r2SCAN meta-GGA gives Al<sub>3</sub>F<sub>12</sub>NaRb<sub>2</sub> (P2<sub>1</sub>/m) a mean on site force constant (Rb) of 31 N/m, a mean on site force constant (Na) of 63 N/m, a mean on site force constant (Al) of 404 N/m and a mean on site force constant (F) of 154 N/m.
r2SCAN+SOC gives electrons in the conduction band of AlIn<sub>3</sub>Sb<sub>4</sub> (P-43m) (remark: The undoped crystal's own electrons and holes change the coefficient by 10 μV/K or more up to 10¹⁸ per cm³ at 900 K, and the second set's often at heavier doping and lower temperature too. Those values hang on the gap, and on giving electrons and holes the same relaxation time. r2SCAN usually makes a gap too narrow. HSE06 gives these bands a gap of 0.60 eV) a Seebeck coefficient at 600 K (doping 1e+18 per cm³) of -205 μV/K, a Seebeck coefficient at 600 K (doping 1e+19 per cm³) of -132 μV/K and a Seebeck coefficient at 600 K (doping 1e+20 per cm³) of -115 μV/K.